Computed values

- ordered Mg0.5Hg0.5O5 (C2/m): MACE-MPA-0 (machine-learned potential) (remark: doubtful: it includes the strain energy of another functional's geometry) ΔHf -0.3 eV/atom
- BaPd2Bi2 (P4/mmm): vdW-DF-cx (remark: doubtful: it includes the strain energy of another functional's geometry) ΔHf -0.5 eV/atom
- ordered Cd0.2Mg0.8Se (I-4m2): PBE ΔHf -1.1 eV/atom
- PtPdSe2S2 (P-1): LDA (remark: doubtful: it includes the strain energy of another functional's geometry) ΔHf -0.3 eV/atom
- BaSr2Pb3O9 (P-3m1): MACE-MPA-0 (machine-learned potential) ΔHf -1.8 eV/atom
- Mo3C2Si (P63/mmc): PW91 (remark: doubtful: it includes the strain energy of another functional's geometry) ΔHf 0.0 eV/atom
- AgInTe2 (R-3m): r²SCAN+SOC ΔHf -0.3 eV/atom [lab value: AgInTe2 (I-42d): formation enthalpy -123 kJ/mol]
- W3VSi8 (C2/m): PET-OMat-S (machine-learned potential) ΔHf -0.4 eV/atom
- ordered Hf0.5Zr0.5O2 (Pban): SCAN (remark: doubtful: it includes the strain energy of another functional's geometry) ΔHf -3.8 eV/atom
- CaSnZr2O6 (P4/mmm): PBEsol ΔHf -2.8 eV/atom
- InGaAlAs3 (P3m1): PBE ΔHf -0.3 eV/atom
- ordered Zr0.5Ti0.5Te2 (Cmc2_1): PBE+D3(BJ) ΔHf -0.6 eV/atom
- ordered Cd0.5Hg0.25Zn0.25Se (P3m1): PBE ΔHf -0.5 eV/atom
- Ag2Fe2Si2O7 (Ama2): PBE+U ΔHf -2.0 eV/atom
- ordered Sn0.125Ge0.125Si0.75 (P1), ordered P1 structure with 56% unlike-atom pairs: PBE ΔHf 0.1 eV/atom
- PbGe2SnTe5 (P3m1), ordered P3m1 structure with 10% unlike-atom pairs: rev-vdW-DF2 ΔHf -0.1 eV/atom
- InGaAl2O6 (R3), R3 order with 62% unlike pairs: MS2 (remark: doubtful: it includes the strain energy of another functional's geometry) ΔHf -2.5 eV/atom
- PbVCSn (P3m1): r²SCAN (remark: doubtful: it includes the strain energy of another functional's geometry) ΔHf 0.7 eV/atom
- TiTaMoSi6 (P2): r²SCAN ΔHf -0.5 eV/atom
- Cd3HgZn2Se6 (Cm): PBE ΔHf -0.6 eV/atom
- YSc2Ga2N5 (R-3m): PBEsol ΔHf -1.2 eV/atom
- Ge2SbGaTe5 (P3m1): optB88-vdW (remark: doubtful: it includes the strain energy of another functional's geometry) ΔHf -0.1 eV/atom
- InAl2As2Sb (Imm2): vdW-DF-cx (remark: doubtful: it includes the strain energy of another functional's geometry) ΔHf -0.3 eV/atom
- Fe4PtPdNi2 (Pmm2): PBEsol ΔHf -0.1 eV/atom